First-principles data

Bi2GeO5 (Cmc2_1) | r2SCAN meta-GGA | magnetic moment 0.00 μB per atom
Ta3N (I4/mmm) | r2SCAN meta-GGA | magnetic moment 0.00 μB per atom
intermetallic TiIr3Al2 (P4/mmm) | r2SCAN meta-GGA | magnetic moment 0.00 μB per atom
intermetallic Ir4BeZn2Ga (P4/mmm) | DFT (PBEsol) | magnetic moment 0.00 μB per atom